formula; symmetry; case; theory; remark; result
V₂TiBaO₈; P3̄m1; Vac_O× center, site 2d at 1/3 2/3 0.03, O-rich; DFT-r2SCAN; -; unrelaxed defect formation energy 5.26 eV
rhombohedral Ba₃W₂O₉(112̄3) deposited on β-BiF₃(101); -; -; r2SCAN+rVV10 with HSE06 band edges; this method missed its lab check; CBO (Ba₃W₂O₉ − BiF₃) 1.13 eV
IrCo₂NiSe₈; P2/m; -; DFT-r2SCAN; -; "Vzz(Ir) 7.15 ×10²¹ V/m²; η of the EFG at Ir 0.83; size of the Ir NMR quadrupolar coupling CQ 141 MHz; highest zero-field quadrupole resonance frequency of the Ir nuclei 78.2 MHz"
W₂PuNaO₈; I4̄; -; DFT-r2SCAN; -; calculated Eg (with SOC) 0.69 eV
GdSeCl; Pmmn; -; r2SCAN + SOC; -; "magnetocrystalline anisotropy constant 0.25 MJ/m³; E_MCA 0.14 meV per magnetic atom"
AuMg₃; P6₃cm; -; DFT-r2SCAN; -; "Vzz(Au) -6.96 ×10²¹ V/m²; η of the EFG at Au 0.31; size of the Au NMR quadrupolar coupling CQ 92.0 MHz; highest zero-field quadrupole resonance frequency of the Au nuclei 46.7 MHz"
Al₄Ga₂PtLa; P4/mmm; -; DFT-r2SCAN; -; "Vzz(Pt) 11.0 ×10²¹ V/m²; η of the EFG at Pt 0.00"
InBiO₄(1 1 1) surface; P2/c; outermost layer O, subsurface O, from the bulk band edges; DFT-r2SCAN; -; surface ionization potential 5.97 eV
amorphous SiO2/largely crystalline HfO2 with an oxide layer of Rb; -; -; DFT-r2SCAN; a learned potential made the glass; Vth change -2.166 V
CsAuThSe3; Cmcm; -; r2SCAN+rVV10; -; "size of the Au NMR quadrupolar coupling CQ 118 MHz; highest zero-field quadrupole resonance frequency of the Au nuclei 59.7 MHz"
AgSr₂F₆; P1̄; -; r2SCAN shifted to the HSE06 gap; -; "calculated onset–gap separation (E_onset − E_gap) 0.09 eV; ideal PCE at 0.5 μm absorber thickness (direct transitions only) 2.0 %"
AuCaGe₂; Cmcm; -; DFT-r2SCAN; -; "size of the Au NMR quadrupolar coupling CQ 176 MHz; highest zero-field quadrupole resonance frequency of the Au nuclei 88.2 MHz"
ThIBr; P3m1; -; r2SCAN+rVV10; -; band center ε_4p − E_VBM of occupied Br states -4.44 eV
ordered Sr₀.₅Ca₁.₅Si; Pmc2₁; -; r2SCAN + SOC; The undoped crystal's own electrons and holes change the coefficient by 10 μV/K or more up to 10¹⁸ per cm³ at 600 K and up to 10¹⁹ at 900 K, and the second set's often at heavier doping and lower temperature too. Those values, of which some even have their sign reversed, hang on the gap, and on giving electrons and holes the same relaxation time. r2SCAN usually makes a gap too narrow. HSE06 gives these bands a gap of 0.81 eV; "intrinsic Seebeck coefficient along the a axis at 300 K -1038 μV/K; Seebeck coefficient along b at zero doping and T = 300 K -816 μV/K"
CuPt₉Co₂; P4/mmm; -; r2SCAN + SOC; -; "m_orb(Co) for M ∥ b 0.036 Bohr magnetons; Co orbital magnetic moment (spin quantization axis along c) 0.048 Bohr magnetons"
CaSe₂O₅ (calcium diselenite); Pbcn; at 300 K; DFT-r2SCAN; -; median phonon mean free path for heat conduction 3.9 nm